P on Ge's site with added H near the interface of pseudomorphic Si0.5Ge0.5 on Si(001), 3.5 Å from interface 1 on the Si0.5Ge0.5 side by r²SCAN (remark: one site in one model; one charge is only metastable; the passivant doesn't stay bonded at the defect; the same calculation in HSE06 missed its lab check) => E(+2/+1) − EV, with EV of Si0.5Ge0.5 -0.28 eV, E(+2/0) − EV, with EV of Si0.5Ge0.5 -0.36 eV, E(+1/0) − EV, with EV of Si0.5Ge0.5 -0.44 eV
an O vacancy with added F near the interface of SiO2 on relaxed Si0.5Ge0.5(001), 0.0 Å into the amorphous SiO2 from interface 1 by TASK (remark: one site in one model; a metastable level in HSE06; its depth differs with its charge; the same calculation in HSE06 missed its lab check) => E(+1/0) − EV, with EV of Si0.5Ge0.5 0.04 eV, E(0/-1) − EV, with EV of Si0.5Ge0.5 0.42 eV